Compound; Case; Theory; Remark; Result
aqueous acid attack by H3O⁺ on cluster-modeled ScN (Sc(OH)2(H2O)-NHSc(OH)2(H2O)) with hydrolytic Sc-N bond rupture; hydrolysis in 1 M etchant with 3 extra explicit solvent waters; r2SCAN-D4/SMD//B3LYP-D4; "this method missed its lab check; the metal has fewer neighbors than in many solids, so may react far more easily than its film; the metal may hold too few waters; ωB97M-V's barriers on metals are below measured ones; forms with a further bridge, which can be much lower, were left out"; "ΔG‡(25 °C, largest rise from reactants or any earlier minimum) 48.1 kJ/mol; decadic logarithm of the Eyring–Polanyi rate per bond in s⁻¹ at 25 °C with etchant at 1 mol dm⁻³ 4.4"
aqueous hydrolysis of the silicon model compound SiH(SiH3)2-SiH3 at the Si-Si bond; direct path (no adduct), 1 extra explicit water, pure water; ωB97M-V/SMD//B3LYP-D4; "this method missed its lab check; a structure keeps a stray imaginary mode"; "ΔG‡(25 °C, largest rise from reactants or any earlier minimum) 163.0 kJ/mol; log10 of the pseudo-first-order Eyring rate constant per bond in s⁻¹ at 25 °C in pure water -15.8"